{"compound": "clean (100)-oriented TiN surface", "system": "reaction [C8H18O3P]* + Ru(tmm)(CO)3 → [C8H18O3P]Ru(tmm)(CO)2* + CO (Ru(tmm)(CO)3 = tricarbonyl(trimethylenemethane)ruthenium) at a full inhibitor layer of octylphosphonic acid (bound by OctPO3H2 → PC8H18O3* + ½ H2; 5.0 per nm²), less one molecule per cell,, 1.78 nm² supercell, gas pressure 10 Pa", "method": "transition-state theory on optB88-vdW//r2SCAN+rVV10", "remark": "not checked against measurements; from a constrained structure, not a true saddle; its electronic state is in doubt; with estimated vibrations", "log k (base 10, k in s⁻¹) for the surface reaction from the adsorbed state at 250 °C": -26.0}